| Formula | Case | Method | Energy relative to the unstrained cell [meV/atom] | Uniaxial stress, positive in tension [N/m] |
|---|---|---|---|---|
| niobium(IV) sulfide | two-dimensional (2D) nanosheet, -1% uniaxial strain in its plane, at right angles to a shortest lattice vector | PET-OMat-S (machine-learned potential) | 0.649 | -0.693 |